Q: What does HSE06@PBE give for a (110)-oriented film of HgTe (approx. thickness 7 Å, S instead of the outermost Te)?
A: The computed smallest direct gap is 0.752 eV.

Q: What does GGA-PBEsol give for the (001) surface of rock-salt PbSe (Fm-3m) (15.3 Å film)?
A: The surface energy is 0.26 J/m².

Q: What does GGA-PBE give for orthorhombic NiPtGeSi (Pmc21)?
A: The density of states at the Fermi level is 0.268 states/eV per atom, the shear modulus (Hill average) is 68.70 GPa and the Young's modulus (Hill average) is 179.6 GPa.

Q: What does PET-OMAD-S+D3(BJ) (machine-learned potential) give for the (11-20) facet of rhombohedral ordered CdS0.8Se0.2 (R3m) (slab thickness = 6.2 Å)?
A: The surface energy is 0.65 J/m².

Q: What does GGA-PBEsol give for the (100) facet of monoclinic ordered Zr0.2Ti0.8N (C2/m) (slab thickness = 17.5 Å)?
A: The work function is 3.85 eV.

Task: estimate the GGA-PBEsol result for the (110) surface of LuNiP (F-43m) (6.1 Å film).
Answer: mean distance to the nearest neighbour 2.413 Å, distance between the film's outermost nuclei 4.382 Å and shortest distance between two atoms 2.378 Å

Q: What does r²SCAN give for lanthanum at the thorium position in orthorhombic Os2ThB2 (Fddd) (on 1 of 6 sublattice sites)?
A: The density of states within about 0.4 eV of the Fermi level is 0.295 states/eV per atom.

As measured, CdTe (F-43m) has an ionisation energy of 5.8 eV.
Q: What does GGA-PBEsol give for the (10-10) facet of cinnabar-type CdTe (slab thickness = 13.3 Å)?
A: The ionization energy is 4.38 eV.

Q: What does PBEsol+D3(BJ) give for orthorhombic BiLiCl2Br2 (Cmmm)?
A: The electron effective mass is 0.56 electron masses.

Q: What does GGA-PBEsol give for triclinic Ga2AlIn2As5 (P1)?
A: The volume is 24.8 Å³ per atom.

Task: estimate the GGA-PBE result for the (11-20) facet of rhombohedral ordered Mg0.5Zn0.5O (R-3m) (slab thickness = 9.0 Å).
Answer: ionization energy 4.78 eV

Task: estimate the SCAN result for a 2D sheet of monoclinic Mo3SeS5 (Cm) (1 layer thick) (remark: doubtful).
Answer: electron affinity 4.05 eV

Q: What does r²SCAN give for trigonal ordered Cd0.5Zn0.5S (P3m1)?
A: The lattice constant a is 3.966 Å and the lattice constant c is 6.581 Å.

Q: What does GGA-PBEsol give for Ni6CuAu5 (Pmm2) (remark: doubtful)?
A: The spin polarisation near the Fermi level is -29.02 %.

Task: estimate the r²SCAN+D3(BJ) result for fluorine at the oxygen position (site 3 of 3) in orthorhombic ordered Sn0.75Ge0.25O2 (Immm) (on 1 of 16 sublattice sites) (remark: doubtful: it includes the strain energy of another functional's geometry).
Answer: substitution energy 0.62 eV

Q: What does GGA-PBEsol give for the (001) facet of orthorhombic SnBa (Cmcm) (slab thickness = 9.5 Å)?
A: The density of states within about 0.2 eV of the Fermi level is 0.921 states/eV per atom.